Q: What does HISS give for the Au_Si–C_i complex in silicon (total magnetic moment 1 μB for q = 0 and 0 μB for q = -1) (remark: the spin is unsure; the same atoms are lower as another defect; may be a broken-symmetry spin state; such values missed their lab check)?
A: The vertical luminescence energy for conduction-band electron capture, initial defect charge 0 is 0.59 eV, the vertical optical ionization energy, electron to the conduction band, initial charge state -1 is 0.82 eV, the vertical transition energy for radiative hole capture, initial charge state -1 is 0.61 eV and the vertical optical transition energy for hole ionization at q = 0 is 0.83 eV.

Q: What does HISS give for the C_O–Vac_O complex in monoclinic hafnia (first O site 3-coordinate by Hf, mean 2.08 Å, second O site 3-coordinate by Hf, mean 2.08 Å, spin-only moments 1 μB (charge +3) and 0 μB (charge +2), charge +2 in a higher-lying local minimum) (remark: it has rearranged away from the named sites; one charge is never the lowest (negative U); the host also self-traps holes; such values missed their lab check)?
A: The vertical transition energy for radiative hole capture, initial charge state +2 is 2.20 eV and the vertical optical transition energy for hole ionization at q = +3 is 4.72 eV.

Task: estimate the DFT-HSE06 result for F on O's site next to S on O's site in α-quartz SiO2 (space group P3221) (net spin 1 μB at charge 0 and 0 μB at charge -1, in a metastable form at charge -1) (remark: one charge is never the lowest (negative U); such energies were too low in their lab check).
Answer: vertical luminescence energy for conduction-band electron capture, initial defect charge 0 0.42 eV, vertical optical ionization energy, electron to the conduction band, initial charge state -1 4.77 eV, vertical transition energy for radiative hole capture, initial charge state -1 3.05 eV and vertical optical transition energy for hole ionization at q = 0 7.40 eV

Q: What does HISS give for the point defect Mo_Si in 3C-silicon carbide (space group #216) (total magnetic moment 0 μB for q = +2 and 1 μB for q = +1) (remark: such values missed their lab check)?
A: The vertical luminescence energy for conduction-band electron capture, initial defect charge +2 is 1.70 eV, the vertical optical ionization energy, electron to the conduction band, initial charge state +1 is 2.45 eV, the vertical transition energy for radiative hole capture, initial charge state +1 is 0.30 eV and the vertical optical transition energy for hole ionization at q = +2 is 1.05 eV.